Calculated properties

molybdenum (-0.8% biaxial strain in the (110) plane) was studied in TASK, where its density of states within about 0.2 eV of the Fermi level equals 0.553 states/eV per atom and its mean Fermi velocity equals 8.799 10⁵ m/s.

Within optB88-vdW, tetragonal Sc6AlSn in P4/mmm is found to have a density of states within about 0.2 eV of the Fermi level of 1.702 states/eV per atom.

AuInAg2 in P4mm (on the lattice of AuInSn2) was studied in HSE06 hybrid DFT, where its density of states within about 0.2 eV of the Fermi level equals 0.310 states/eV per atom.

Within MS0, tetragonal Sc2Ru4ZnGa in P4/mmm is found to have a density of states within about 0.2 eV of the Fermi level of 1.061 states/eV per atom.

tetragonal CoPdNi2 in P4/mmm was studied in HISS (remark: doubtful: it relaxed to a cell whose proportions differ from the given one's by over 8%), where its density of states within about 0.2 eV of the Fermi level equals 0.220 states/eV per atom, its spin polarisation near the Fermi level equals -23.54 %, its shear modulus (Hill average) equals 46.46 GPa, its Young's modulus (Hill average) equals 124.5 GPa, its elastic constant C11 equals 182.0 GPa and its elastic constant C12 equals 157.5 GPa.

monoclinic PbSi3 in C2/m was studied in rMS-RPBEl, where its density of states within about 0.2 eV of the Fermi level equals 0.060 states/eV per atom.

hexagonal ZrTiAl6 in P-6m2 was studied in LDA (VWN), where its density of states within about 0.2 eV of the Fermi level equals 0.621 states/eV per atom.

orthorhombic Y4OS3 in Cmmm was studied in HISS, where its density of states within about 0.2 eV of the Fermi level equals 0.283 states/eV per atom.